Simulation summary

hexagonal SrBeSi (space group P6$_3$/mmc), compare: mixture; PBEsol; GGA-PBEsol atomic volume 20.92 Å³/atom; E$_f$ (PBEsol) -0.289 eV/atom
rhombohedral CaLaAlGeO$_6$ (space group R3); r²SCAN; calculated density 5.82 g cm⁻³; energy relative to competing phases 46 meV per atom; E$_{coh}$ 6.10 eV/atom
cubic Rb$_2$Te; HSE06; calculated minimum direct band gap 2.92 eV; calculated energy gap including spin-orbit interaction 2.50 eV; vs experiment: Rb2Te (phase not stated): band gap 3.3 eV
rhombohedral BaPb$_7$Zr$_7$TcO$_{24}$ (space group R3); HSE06; calculated E$_{gap}$ 3.22 eV
monoclinic BaCd$_4$Al$_{12}$Se$_9$S$_{12}$ (space group Cm); G0W0 with spin-orbit coupling; calculated E$_{gap}$ 3.27 eV
hexagonal AlCrO$_3$ (space group P6$_3$/mmc); HSE06; calculated E$_{gap}$ 5.10 eV
rhombohedral Bi$_3$B$_4$Br$_5$ (space group R3); HSE06; calculated minimum direct band gap 1.71 eV
SrLaMnSbO6 (space group Pc); r2SCAN+U; shear modulus G 64 GPa; elastic modulus (E) 167 GPa
cubic Cu$_3$AuI$_4$(110) (space group P-43m); r2SCAN+rVV10; surface energy σ 0.16 J m⁻²
triclinic Na$_2$S$_2$O$_7$ (space group P-1); a fit to the RPA's screening (on r2SCAN's bands); inverse screening length 1.41 Å⁻¹
NaSr2La5Zn16Al8 (space group P4/mmm); r2SCAN+rVV10; heat of formation -0.40 eV/atom
RbWO3 (space group Pm-3m), (210) surface; r2SCAN+rVV10; surface energy σ 1.28 J m⁻²
orthorhombic La$_3$Co$_4$Si$_2$B$_2$Br (space group Amm2); PBEsol; magnetization M 0.00 Bohr magnetons per atom
triclinic SnMoO$_4$F$_2$ (space group P-1); r2SCAN+rVV10; heat of formation -2.24 eV/atom
orthorhombic KBa$_7$Ni$_9$Ru$_3$Zn$_4$GeAs$_{15}$ (space group Pmm2); r²SCAN; maximum local magnetic moment 0.33 μB; magnetization 0.01 T; magnitude of the spin polarization at the Fermi level 3 %; energy of the lowest non-ferromagnetic order relative to the ferromagnetic state 7 meV per magnetic atom
Tl2Mg7Hg7Cd16S32 (space group P-42m); HSEsol; calculated energy gap including spin-orbit interaction 0.40 eV; calculated density 5.08 g cm⁻³; energy relative to competing phases 41 meV per atom
Rb3Na(TeO3)2 (space group P-3); r2SCAN+rVV10; magnetization M 0.00 Bohr magnetons per atom
trigonal Mg$_{14}$CdPb (space group P-3m1); r²SCAN; mean atomic volume 23.0 Å³/atom
monoclinic RbGaC$_9$Te$_2$ (space group P2$_1$/c); r2SCAN+rVV10; calculated density 3.50 g cm⁻³; energy relative to competing phases 42 meV per atom; E$_{coh}$ 6.24 eV/atom; electronic DOS g(E$_F$) 0.01 per eV per atom
orthorhombic Y$_3$GaS$_2$(001) (space group Immm); RPBE; ΔE_N (RPBE) -1.01 eV
Zn2SnSiAs4 (space group I-4); r²SCAN; K$_0$ 69 GPa
zinkosite (ZnSO$_4$); HSEsol; magnetization M 0.00 Bohr magnetons per atom
monoclinic SbTe$_5$(102) (space group P2/m); r2SCAN+rVV10; surface energy σ 0.38 J m⁻²
Na2Li2Ru7Ga2Al6 (space group Cmcm); r2SCAN+rVV10; magnetization M 0.00 Bohr magnetons per atom
rhombohedral MgAuScO$_3$ (space group R-3m); r²SCAN; heat of formation -2.60 eV/atom
cubic TmHfN$_2$ (space group Fd-3m); r²SCAN; heat of formation -2.07 eV/atom
cubic Ti$_{17}$Ru$_{31}$Ge$_{16}$ (space group I-43m), neutral vacant titanium site; r²SCAN; change in total cell magnetization due to one vacancy 1.78 μB
Ru3PtAl4 (space group Pmmm); r²SCAN; calculated density 9.37 g cm⁻³; energy relative to competing phases 23 meV per atom; E$_{coh}$ 5.75 eV/atom; electronic DOS g(E$_F$) 0.49 per eV per atom
hexagonal Ti$_7$In$_2$B$_{12}$ (space group P-6m2); PBEsol; shear modulus G 124 GPa; elastic modulus (E) 310 GPa
trigonal MgRh$_2$Ge$_2$(11-20) (space group P-3m1); r²SCAN; work function 4.29 eV
monoclinic Be$_3$TeSe$_2$ (space group Cc); r2SCAN+rVV10; mean atomic volume 18.8 Å³/atom
CdGa35N36 (space group P3m1); r²SCAN; calculated density 6.14 g cm⁻³; energy relative to competing phases 38 meV per atom; E$_{coh}$ 4.39 eV/atom; electronic DOS g(E$_F$) 0.07 per eV per atom